1. hexagonal Ni12Sc2P7 (P-6, no. 174), compare: mixture: RPBE against the same mixture ΔE_RPBE vs. competing-phase mixture -27 meV/atom
2. rhombohedral ZrHf2C2 (R-3m, no. 166), compare: mixture: RPBE against the same mixture relaxed again ΔE_RPBE vs. competing-phase mixture 42 meV/atom
3. monoclinic Zr4N3 (C2/m, no. 12), compare: mixture: RPBE against the same mixture relaxed again ΔE_RPBE vs. competing-phase mixture -15 meV/atom
4. orthorhombic RhMoP (Pnma, no. 62), compare: mixture: RPBE against the same mixture relaxed again ΔE_RPBE vs. competing-phase mixture 9 meV/atom
5. antiperovskite K3OBr, compare: mixture: RPBE against the same mixture relaxed again ΔE_RPBE vs. competing-phase mixture -6 meV/atom